Computed values

Compound	Symmetry	Case	Functional	Remark	Surface energy γ [J m⁻²]
Ta2AsP(010) surface	Imm2	film thickness 5.1 Å	DFT-PBEsol	-	2.91
MoGeSi(100) surface	Pmn2_1	film thickness 5.1 Å	DFT (r2SCAN)	doubtful: it includes the strain energy of another functional's geometry	2.10
Mg3ZnO4(110) surface	P4/mmm	film thickness 8.5 Å	MACE-MPA-0 (machine-learned potential)	-	0.70
MnP-type NiSi(001) surface	Pnma	film thickness 8.3 Å	SevenNet-l3i5 (machine-learned potential)	-	1.65